Calculated properties

| Formula | Space group | Case | Theory | Remark | Result | measured |
|---|---|---|---|---|---|---|
| thortveitite-type scandium pyrogermanate | - | - | DD-RSH-CAM | - | calculated largest gap near EF 8.155 eV; calculated energy of the lowest unoccupied state relative to the highest occupied state 8.155 eV | - |
| CuAlSe2 | P42/m | neutral Al-on-Se antisite, 32-atom cell | DD-RSH-CAM | doubtful | calculated largest gap near EF 1.472 eV | undoped CuAlSe2 (I-42d): band gap 2.7 eV |
| In2GaAlAs4 | P-4m2, tetragonal | Sb_As (next to 2 Ga and 2 In), 1 in 16 | DFT-HSE06 | - | calculated largest gap near EF 0.894 eV; calculated energy of the lowest unoccupied state relative to the highest occupied state 0.894 eV | - |
| monoclinic LaTaO4 | P21/c | - | DFT-HSE06 | - | calculated largest gap near EF 4.996 eV; calculated energy of the lowest unoccupied state relative to the highest occupied state 4.996 eV | - |